According to harmonic transition-state theory on optB88-vdW//rev-vdW-DF2, the reaction CH3CH2CHCH2* → CH3CHCHCH2* + H* on Ru(0001) (remark: the same calculation in rev-vdW-DF2 missed its lab check on barriers) has a 200 °C forward rate constant, log10(k/s⁻¹) of 9.7, a 300 °C forward rate constant, log10(k/s⁻¹) of 10.3, a 400 °C forward rate constant, log10(k/s⁻¹) of 10.8, a log10 of the backward rate constant in site⁻¹ s⁻¹ at 300 °C and unit coverages of 6.3 and a log10 γ at 300 °C, γ = reaction probability per gas-surface collision of 0.0.
At the harmonic transition-state theory on optB88-vdW//rev-vdW-DF2 level, the elementary step MoO(OH)Br₂* + H* → MoOBr₂* + H₂O* on Mo(321) (remark: the same calculation in rev-vdW-DF2 missed its lab check on barriers; only an estimate, as no saddle converged; further bonds break past the saddle) shows a base-10 logarithm of the per-site forward rate constant in s⁻¹ at 200 °C and unit coverages of -0.4, a base-10 logarithm of the per-site forward rate constant in s⁻¹ at 300 °C and unit coverages of 2.2 and a base-10 logarithm of the per-site forward rate constant in s⁻¹ at 400 °C and unit coverages of 4.0.